r²SCAN gives diffusion of Ta-site W via Ta vacancies in rocksalt tantalum carbide (path: the lowest for long-range travel) (remark: a rival form or path lies close; not checked against measurements) an activation volume for migration (positive when the barrier increases with pressure) of 8.3 Å^3, a strain derivative of the migration barrier for biaxial strain in the (001) plane (tensile positive), minimum over orientations of -450 meV/%, a maximum ∂Em/∂ε_biax over orientations, (001) plane, tensile strain positive of -206 meV/%, a lowest (signed) strain coefficient of the migration energy among orientations, under uniaxial tension along [100] of -191 meV/% and a maximum strain derivative of the migration barrier over orientations, uniaxial stress along [100] (tensile strain positive) of 16 meV/%.